Simulation summary

A-type lanthana, vacancy–hafnium defect pair (VO–HfLa), charge -3, spin 1, on the O site with 4 La at a mean 2.39 Å, about Cs symmetry, nucleus: O with 1 Hf at 2.04 Å and 4 La at 2.36 to 3.16 Å, 4.58 Å from the atom with the most spin, mean of 2 alike by hybrid DFT (HSE06) (remark: the ground state is unsure) => isotropic ¹⁷O hyperfine coupling a -0.73 MHz, axial ¹⁷O hyperfine coupling b (A∥ = a + 2b) -1.26 MHz, quadrupole coupling eQVzz/h of ¹⁷O -2.06 MHz, field-gradient asymmetry η 0.56, net spin on the atom (in its Voronoi cell) 0.038 electrons, net p spin on the atom (in its PAW sphere) 0.006 electrons
hafnon (hafnium silicate), vacancy–fluorine defect pair (VO–FO), charge -2, spin 1/2, about Cs symmetry, nucleus: O with 1 Si at 1.64 Å and 2 Hf at 2.05 to 2.32 Å, 2.32 Å from the atom with the most spin, mean of 2 alike by PBEsol on HSE06 geometries => isotropic ¹⁷O hyperfine coupling a -1.95 MHz, axial ¹⁷O hyperfine coupling b (A∥ = a + 2b) -2.74 MHz, quadrupole coupling eQVzz/h of ¹⁷O -3.00 MHz, net spin on the atom (in its Voronoi cell) 0.024 electrons
monoclinic HfO2 in P21/c, Ag on Hf's site, charge -2, spin 1/2, about C1 symmetry, nucleus: O with 3 Hf at 2.13 to 2.19 Å and 1 Ag at 2.23 Å, 2.23 Å from the atom with the most spin by DD-PBE0 on HSE06 geometries => isotropic ¹⁷O hyperfine coupling a -47.9 MHz, axial ¹⁷O hyperfine coupling b (A∥ = a + 2b) -19.3 MHz, quadrupole coupling eQVzz/h of ¹⁷O -1.52 MHz, net spin on the atom (in its Voronoi cell) 0.112 electrons
zirconium silicate (ZrSiO4) in #141, phosphorus on the silicon site (PSi), charge 0, spin 1/2, about Cs symmetry, nucleus: O with 1 Si at 1.61 Å and 2 Zr at 2.19 Å, 2.19 Å from the atom with the most spin by PBEsol on HSE06 geometries (remark: this charge is never the stable one; not a gapped ground state in this method) => isotropic ¹⁷O hyperfine coupling a 5.21 MHz, axial ¹⁷O hyperfine coupling b (A∥ = a + 2b) -0.73 MHz, net spin on the atom (in its Voronoi cell) 0.024 electrons